Q: What does r²SCAN on HSE06 geometries give for an interstitial manganese atom in zinc-blende Si₀.₅Ge₀.₅ (an ordered alloy, charge 0, spin 3/2, about C3v symmetry, nucleus: Si with 4 Ge at 2.40 Å, 4.59 Å from the atom with the most spin, mean of 6 alike) (remark: the ground state is unsure)?
A: The ∫(ρ↑ − ρ↓) dV over the atom's Voronoi cell is -0.002 electrons.

Q: What does DD-PBE0 on HSE06 geometries give for Ca on Ga's site next to interstitial H in β-Ga2O3 (C2/m) (charge +1, spin 1/2, on the Ga site with 6 O at a mean 2.00 Å, about C1 symmetry)?
A: The total spin population on the Ca atoms is 0.00 electrons, the total spin population on the Ga atoms is -0.01 electrons, the total spin population on the H atoms is 0.00 electrons and the total spin population on the O atoms is 1.02 electrons.

Q: What does PBEsol ΔSCF on r²SCAN+rVV10 geometries give for a Cl atom (bonded to Si; one of 2 alike) of intact adsorbed SiMeCl3 on Ir(111) with a quarter monolayer of O adsorbed at fcc hollows in a (2×2) pattern (adsorption density 0.98 nm⁻²) (remark: not checked against measurements; at best metastable, as a reacted form is lower; the hole is probably overscreened in this small cell; a charge-transfer final state, so the main line may lie higher)?
A: The core-level Cl 2p3/2 binding-energy shift (relative to Cl bonded to Si in gaseous SiMeCl3, after adding the adsorbate-free surface's work function) is -0.57 eV.

Task: estimate the rev-vdW-DF2 result for Si-terminated HfSi(210) (lattice constants b < c < a) with adsorbed Hf(CH₃O)(CH₃).
Answer: shortest Hf–Si bond length between adsorbate and surface 2.52 angstrom, shortest Hf_ads–Hf_surf distance 3.02 angstrom, shortest C–Hf bond length between adsorbate and surface 2.57 angstrom, shortest O–Hf bond length between adsorbate and surface 2.22 angstrom, Hf–C bond length in the adsorbate 2.27 angstrom and Hf–O bond length in the adsorbate 2.08 angstrom

Q: What does DFT (r2SCAN) give for selenium replacing oxygen in bixbyite indium(III) oxide (Ia3̄, no. 206) (total spin moment of 0 μB in the +4 charge state and 1 μB in the +3 charge state) (remark: it has rearranged away from the named sites; one charge is never the lowest (negative U); the host also self-traps holes; from an extrapolated curve; such barriers missed their lab check, and real ones can be far lower)?
A: The non-radiative hole-capture barrier by Marcus theory, starting from charge state +3 is 0.04 eV.

Q: What does r²SCAN + one-dimensional multiphonon theory with HSE06 coupling give for nitrogen replacing oxygen in bixbyite yttria (total spin moment of 0 μB in the +1 charge state and 1 μB in the 0 charge state) (remark: one charge is never the lowest (negative U); the spin is unsure; the carrier changes its orbital on the way; one vibration describes it poorly; the host also self-traps holes; such values missed their lab check badly, and real capture can be far faster)?
A: The direct multiphonon hole capture cross-section at 300 K, charge state 0 is 3.5e-21 cm².

Task: estimate the DFT (r2SCAN) result for a Zn atom (with a share of the trapped electrons; neighbours O at 1.95, 1.95 and 2.25 Å; nearest metal Zn at 2.35 Å; 2.14 Å from the defect) at an O vacancy holding one H (charge -1; as H on metal; the missing O was bonded to 1 In and 3 Zn; nearest metals Zn at 1.9 Å, Zn at 2.0 Å, Zn at 2.1 Å, In at 2.6 Å and Zn at 3.1 Å) in amorphous In-Zn oxide (In:Zn = 1:5) (remark: a learned potential made the glass; metals trap two of the electrons, and in HSE06 such forms are almost never as stable as charge +1).
Answer: excess s-electron population in the atomic sphere over that of the same atom in the absence of the defect 0.11

Q: What does transition-state theory on r²SCAN+rVV10 give for the reaction OH* → O* + H* (ligand's decomposition on a metal; following H2O → OH* + H) on bare W(110) (1.13 nm² cell) (remark: not checked against measurements)?
A: The log10 k (k in s⁻¹) at 100 °C is 7.7, the log10 k (k in s⁻¹) at 200 °C is 8.9, the log10 k (k in s⁻¹) at 300 °C is 9.6 and the log10 k (k in s⁻¹) at 400 °C is 10.2.

Task: estimate the HSE06 on r²SCAN geometries result for an O atom (bonded to 1 In, 1 Ga and 1 Zn; 3.22 Å from the defect) at an O vacancy (charge +2; the missing O was bonded to 3 In; nearest metals In at 2.3 Å, In at 2.4 Å, In at 2.5 Å, Zn at 3.2 Å and In at 3.4 Å) in a-InGaZnO (In:Ga:Zn = 2:1:2) (remark: such values missed their lab check; a learned potential made the glass; includes a lasting rearrangement of the glass).
Answer: electric quadrupole coupling constant C_Q of the O-17 nucleus 5.39 MHz

Task: estimate the r²SCAN+rVV10 result for a Zr atom (bonded to 4 N, and to Si of the surface) of intact adsorbed Zr(NMe2)4 on bare C54-TiSi2(001) (coverage 0.64 per nm²) (remark: the thin slab distorts; the surface is metastable, as it has a lower form; a bond of the surface opens).
Answer: minimum bond distance r_min(Zr–N) 2.11 angstrom, largest bonded Zr–N distance 2.28 angstrom, bond length between adsorbate Zr and surface Si 2.69 angstrom and vertical offset Δz from the highest non-H atom of the pre-adsorption surface 2.4 angstrom

Task: estimate the DFT (r2SCAN) result for an interstitial tantalum atom in corundum (aluminum oxide) (spin state with total moment 0 μB for defect charge +3 and 1 μB for defect charge +2, metastable form of the defect at charge +2) (remark: one charge is never the lowest (negative U); it has rearranged away from the named sites; such values missed their lab check).
Answer: E_rel (q = +3, from the q = +2 geometry) 1.18 eV, Huang–Rhys factor S for relaxation in charge state +3 from the geometry of charge state +2 19, energy of the effective phonon mode at charge +3, 1D configuration coordinate for the +3/+2 transition 52 meV, E_rel (q = +2, from the q = +3 geometry) 1.13 eV, Huang–Rhys factor S for relaxation in charge state +2 from the geometry of charge state +3 18 and energy of the effective phonon mode at charge +2, 1D configuration coordinate for the +3/+2 transition 52 meV

Q: What does detailed balance with unit sticking on r²SCAN+rVV10//rev-vdW-DF2 give for Al(C₂H₅)₃ on Al-terminated D0₂₃-ZrAl₃(110) (remark: the same calculation in rev-vdW-DF2 missed its lab check on binding energies; some starts fell apart, so it may be short-lived)?
A: The log₁₀ of the desorption rate coefficient in s⁻¹ at 200 °C is 3.1, the log₁₀ of the desorption rate coefficient in s⁻¹ at 300 °C is 5.8 and the log₁₀ of the desorption rate coefficient in s⁻¹ at 400 °C is 7.7.

Task: estimate the hybrid DFT (HSE06) result for erbium replacing aluminum in magnesium aluminate spinel (remark: this charge state isn't settled).
Answer: nearest-neighbour distance dNN of Er (neighbour: O), charge 0 2.17 angstrom and off-center distance of the Er dopant, charge state 0 0.00 angstrom

Task: estimate the DD-PBE0 on HSE06 geometries result for the vacancy-nitrogen pair (V_O–N_O) in hexagonal lanthana (charge 0, spin 1/2, on the O site with 6 La at a mean 2.73 Å and the O site with 4 La at a mean 2.39 Å, about Cs symmetry, nucleus: La with 6 O at 2.30 to 2.74 Å, 5.66 Å from the atom with the most spin).
Answer: ∫(ρ↑ − ρ↓) dV over the atom's Voronoi cell 0.109 electrons

Q: What does LAK on r²SCAN geometries give for an In atom (bonded to 6 O; 3.51 Å from the defect) at an O vacancy holding one H (charge -1; as H on metal; the missing O was bonded to 2 In, 1 Ga and 1 Zn; nearest metals Zn at 2.0 Å, Ga at 2.1 Å, In at 2.3 Å, In at 2.5 Å and In at 3.2 Å) in amorphous In-Ga-Zn oxide (In:Ga:Zn = 3:1:1) (remark: such values missed their lab check, which had only other elements; a learned potential made the glass; it may ionize in a larger cell; metals trap two of the electrons, and in HSE06 such forms are almost never as stable as charge +1)?
A: The ¹¹⁵In quadrupole coupling C_Q (eQV_zz/h) is 236 MHz.

Task: estimate the r²SCAN-D4//ωB97X-D3(BJ) result for the gas-phase protolysis WO2ClF + HF → WO2F2 + HCl (remark: the same calculation in ωB97M-V missed its lab check on transition metals' reaction enthalpies).
Answer: reaction enthalpy ΔHr (298 K) -6.6 kJ/mol

Q: What does r²SCAN+rVV10 give for an N atom (in C6H18N3Zr; bonded to 2 C and Zr; one of 2 alike) of the adsorbed product of the step Zr(NMe2)4 → Zr(NMe2)3* + NMe2* on clean Ge(100)-p(2×2) surface with asymmetric dimers (adsorption density 0.78 nm⁻²) (remark: the product may have lower forms)?
A: The bond distance R(N–C) is 1.45 angstrom, the bond distance R(N–Zr) is 2.02 angstrom and the vertical offset Δz from the highest non-H atom of the pre-adsorption surface is 3.3 angstrom.

Task: estimate the r²SCAN+rVV10 result for tetragonal (P42/nmc) HfO2 with Al on 9.38% of the cation sites and V on 9.38% of the cation sites (stress-free, one quasi-random Hf26Al3V3O64 cell) (remark: the tetragonal cell is distorted, and is tetragonal only on average).
Answer: volumetric mass density 9.310 g/cm^3 and effective polar phonon frequency 266 cm^-1

Q: What does DFT (r2SCAN) give for an O atom (bonded to 2 In and 2 Zn; 3.44 Å from the defect) at an O vacancy holding one H (charge +1; as H on metal; the missing O was bonded to 2 In and 2 Zn; nearest metals Zn at 1.9 Å, In at 2.2 Å, In at 2.3 Å, Zn at 2.7 Å and In at 3.8 Å) in amorphous In-Zn oxide (In:Zn = 5:1) (remark: such values missed their lab check; a learned potential made the glass)?
A: The electric quadrupole coupling constant C_Q of the O-17 nucleus is 2.64 MHz and the quadrupolar asymmetry parameter ηQ is 0.86.

Q: What does r²SCAN+rVV10 give for the reaction H(g) → H(surface) on otherwise bare (101̄0) surface of β-Si₃N₄ with 3.0 H adatoms per nm² (lateral cell area of 1.32 nm²) (remark: not checked against measurements; a rebuilt layer, which a real surface needn't reach)?
A: The mean ΔE_rxn from zero up to this coverage is -4.02 eV.

Task: estimate the hybrid DFT (HSE06) result for In on P's site near the interface of Al2O3 on In-terminated InP(001) (4.7 Å into the InP from interface 2, the lower cation-terminated (001) face of InP against Al2O3, at a site bonded to 4 In) (remark: one site in one model).
Answer: net spin moment, q = +2 0.00 μ_B, nearest-neighbor distance of the In atom, to P, charge state +2 2.684 angstrom and Q(In) from IAO analysis, charge state +2 0.06 e

Q: What does DFT-PBEsol give for antipolar o-HfO₂ (Pbca) with 12.5% Al cation substitution compensated by 3.12% vacancies on the O sublattice (lattice-matched to the polar phase's (111) plane under -2% biaxial strain, own minimum-energy orientation, cation disorder from a single Hf₂₈Al₄O₆₂ SQS) (remark: not checked against measurements)?
A: The calculated bandgap energy (counting any defect levels) is 3.95 eV.

Q: What does r²SCAN ΔSCF on r²SCAN+rVV10 geometries give for a C atom (bonded to H, 2 C and Pt; one of 4 alike) of intact adsorbed Pt(MeCp)Me3 on clean (1̄11) face of HfO₂ in the monoclinic phase (adsorption density 0.76 nm⁻²) (remark: its lab check passed, but had no case like this)?
A: The C 1s BE (vs. E_vac of the adsorbate-free surface, one-point calibration to experiment) is 290.09 eV.

Task: estimate the HSE06-D3(BJ)//r²SCAN+rVV10 result for the reaction SiHCl2* → SiHCl* + Cl* (decomposition of an adsorbed fragment; the group's Cl moves to a surface Si atom that is bonded to its site, and its Si atom bonds to a surface Si atom that is bonded to its site) at neighbouring atoms of two dimers in one row (Si-SiHCl2 and Si-H) on Si(001) 2×1 surface without co-adsorbates (2.36 nm² slab cell) (remark: r2SCAN+rVV10 missed its lab check on barriers; the reference surface isn't in its lowest form; the reference surface relaxed to a lower form).
Answer: barrier height 1.05 eV and reverse barrier 1.00 eV

Task: estimate the ωB97M-V/SMD//B3LYP-D4 result for intermediate INT1 of aqueous-phase Si–N bond scission by OH⁻ in the Si3N4 model cluster SiF₃-NHSiH₃ (4 further explicit waters, etchant at 1 mol/L, associative path; at this point: adduct).
Answer: WBI of the Si–N bond to the leaving group 0.72, IAO atomic charge at the Si centre 1.95 e, IAO atomic charge on the departing N atom -1.19 e and Wiberg bond index (WBI) for the new Si-O bond 0.70

Q: What does r²SCAN+rVV10 with HSE06 band edges give for zinc replacing gallium in ordered Ga₀.₅Al₀.₅Sb (P4̄m2, no. 115) (atomically ordered alloy) (remark: this method missed its lab check)?
A: The most positive thermodynamically stable charge state is 0.00 e and the q_min (lowest stable charge state) is -1 e.

Q: What does RPBE//r²SCAN+rVV10 give for the reaction Br* + H* → HBr(g) (recombinative desorption) at an adatom and the nearest rest atom (Ge-Br and Sn-H) on otherwise clean germanium(111)-2×2 with adatoms (1.66 nm² slab cell) (remark: not checked against measurements)?
A: The net reaction energy to the desorbed, separated products is 0.72 eV, the ΔE_rxn (adsorbed products, before desorption) is 0.71 eV and the desorption energy E_des (gaseous product) is 0.01 eV.

Task: estimate the rev-vdW-DF2//r²SCAN+rVV10 result for the ligand transfer F* + TiCl4 → Cl* + TiFCl3, which hands Cl to a top Zr atom (originally bonded to 5 F and 3 O; already with 2 Cl in place of as many F) on surface-fluorinated monoclinic ZrO₂(1̄11) (F coverage: 18.0 atoms/nm²) (lateral cell area of 1.33 nm²) (remark: r2SCAN+rVV10 missed its lab check on barriers; a lower path may exist; other bonds change too; the ligand ends on another atom; the products lie above the transition state; the saddle covers only part of the step; the starting surface has a lower form; the surface is metastable, as it has a lower form).
Answer: overall barrier including desorption (largest rise from any state to a later one) 1.02 eV

Task: estimate the r²SCAN+rVV10 result for SiH3(NMe2) adsorbed on bare 4H-SiC(11-20) (molecular adsorption, coverage 0.93 nm⁻²) (remark: at best metastable, as a reacted form is lower in r2SCAN+rVV10).
Answer: shortest bond from adsorbate N to surface Si 1.99 angstrom, maximum change in Si–N bond length upon adsorption 0.109 angstrom, maximum change in C–N bond length upon adsorption 0.059 angstrom and maximum change in Si–H bond length upon adsorption 0.026 angstrom

Q: What does DFT (r2SCAN) give for an excess argon atom in a-W₂N (in one cell, at the most stable site, with nearby atoms N 2.64, N 2.66, N 2.69, W 2.75, W 2.83, N 2.85, N 2.88, N 2.89, W 2.90, W 3.01, W 3.30, W 3.32, W 3.43, W 3.50 Å away) (remark: a most stable site has a host atom moved to another place, and a lower one may have been missed; a learned potential made the glass)?
A: The partial charge on argon from Bader analysis is -0.09 e, the approx. partial volume V_Ar is 15.7 Å^3 and the Δr_max over all host atoms (found for N) is 1.98 angstrom.

Task: estimate the r²SCAN+rVV10 result for initially bare GaAs(110), after adsorbing 4.4 HCl per nm² (1.35 nm² cell) (remark: this method missed its lab check on level shifts).
Answer: energy of the highest occupied electronic state in the slab's upper half, with the vacuum level at zero -6.23 eV and LUMO energy of the top half of the slab with respect to the vacuum level -4.63 eV

Q: What does DFT (r2SCAN) give for interstitial Cd in Ni2Si (Pnma) (remark: not checked against measurements; the whole cell distorts, so it may depend on the cell's size; it pushes an atom of Ni off its site)?
A: The solution energy of Cd relative to bulk Cd is 5.29 eV.